r2SCAN+rVV10 with HSE06 band edges run on rock-salt lead monoselenide, erbium-for-lead substitution, under the most favorable growth conditions for the defect (remark: further charges may be stable) finished: charge-state +1 formation energy (E_F at the VB maximum) = -0.68 eV, charge-state 0 formation energy (E_F at the VB maximum) = 0.04 eV
DFT (r2SCAN) run on S2 Sc4 Se1 (R-3m, no. 166), (10-17) surface, terminated by Sc over S finished: surface energy γ = 0.72 J/m^2
hybrid DFT (HSE06) run on Be1 Se2 Zn1 (Cm, no. 8), (010) surface, terminated by Be1 Se2 Zn1 over Be1 Se2 Zn1, from the bulk band edges finished: ionization potential (IP) = 6.25 eV
r2SCAN+rVV10 run on As1 Au1 Ba1 Sr1 (F-43m, no. 216), (111) surface, terminated by a half layer of Au over Ba and, on the other side, terminated by a half layer of Au over Sr finished: average surface energy of the two slab faces = 0.68 J/m^2, isotropic part of the mean tensile surface stress = 1.1 N/m
r2SCAN+rVV10 run on Au1 Cs1 Te1 (Pmma, no. 51), (011) surface, terminated by Te over Cs, from the bulk band edges finished: ionization potential (IP) = 4.13 eV
DFT (r2SCAN) run on rutile tin(IV) oxide, silver interstitial migration, charge state +2, unpaired electrons: 1 finished: migration energy (E_m) parallel to [0 0 1] = 0.37 eV, upper bound on the 3D migration barrier = 1.50 eV
DFT (r2SCAN) run on Ir4 O19 Sr7 (P-1, no. 2) finished: atomic volume = 13.1 Å^3/atom
hybrid DFT (HSE06) run on delafossite YbAgO2, (01-12) surface, terminated by O over YbAg, from the bulk band edges finished: ionization potential (IP) = 6.04 eV
r2SCAN with HSE06 band edges run on Al2 Ca1 O6 Si1 (Cc, no. 9), magnesium-for-aluminum substitution, position 4a, x/a = 0.01, y/b = 0.41, z/c = 0.52 finished: PL band width W(300 K) for electron capture by the 0 state = 0.67 eV
r2SCAN+rVV10 run on Ag2 Be1 Se4 Sn1 (I-4, no. 82), neutral vacant beryllium site, μ_Be at the Be-rich limit finished: unrelaxed defect formation energy = 3.13 eV
r2SCAN+rVV10 with HSE06 band edges run on Ba2 S1 Se1 (R-3m, no. 166), hydrogen interstitial, under the most favorable growth conditions for the defect finished: formation energy for E_F in the middle of the band gap = 1.39 eV
hybrid DFT (HSE06) run on Ba5 S1 Se4 (Immm, no. 71), nitrogen-for-selenium substitution, Wyckoff position 4j (0.5, 0, 0.1) finished: transition level ε(0/+1) measured from the VBM = 0.87 eV, transition level ε(0/+1) measured down from the CBM = 1.96 eV, transition level ε(−1/0) measured from the VBM = 1.87 eV, transition level ε(−1/0) measured down from the CBM = 0.97 eV
r2SCAN+U run on Co0.5Zn0.5PtF6 (R-3), random alloy finished: mixing energy = 0.1 meV per atom, ΔH_mix/[x(1 − x)] = 0.003 eV per shared site, net spin magnetic moment per atom = 0.19 Bohr magnetons per atom, theoretical density = 6.26 g/cm^3, deviation from Vegard's law, (V − V_Vegard)/V_Vegard = 0.0 %
DFT (r2SCAN) run on La1 O3 Pt1 (Pbcm, no. 57), (100) surface, terminated by LaO2 over O finished: work function = 4.67 eV
DFT (r2SCAN) run on Nb2O3 (diniobium trioxide) (C2/c, no. 15), (001) surface, terminated by Nb over 3 O finished: perpendicular relaxation of the outermost niobium atoms away from the slab's central plane = -0.43 Å
DFT (r2SCAN) run on Al1 C2 Ge1 Ta4 (P-6m2, no. 187), (10-11) surface, terminated by a half layer of C over Ge finished: work function = 4.18 eV